{"formula": "amorphous In-Ga-Zn oxide (In:Ga:Zn = 1:1:4)", "case": "In atom (bonded to 6 O; to 5 O without the defect; 2.84 Å from the defect) at an O vacancy (charge +2; the missing O was bonded to 2 In and 2 Zn; nearest metals Zn at 2.2 Å, Zn at 2.2 Å, Ga at 2.7 Å, In at 2.8 Å and In at 2.9 Å)", "xc": "r²SCAN", "remark": "not checked against measurements; a learned potential made the glass; without the cell's charged background, about 0.2 eV higher per unit of positive charge; with the core hole its sign may differ", "initial-state In 1s binding-energy shift (relative to its element's mean in the defect-free film) [eV]": 0.06, "initial-state In 1s binding-energy shift (relative to the same atom without the defect) [eV]": 0.36}
{"formula": "Si–H bond-breaking reaction of the model silicon cluster SiH(SiH3)(OH)-H with OH⁻ in water", "case": "microsolvated by 3 extra waters, 1 mol/L etchant, associative route, not the most favorable path found", "xc": "LC-ωPBE-D3(BJ)/SMD//B3LYP-D4", "remark": "this method missed its lab check", "Gibbs energy barrier at 25 °C (largest rise from the reactants or any minimum reached first) [kJ/mol]": 52.9}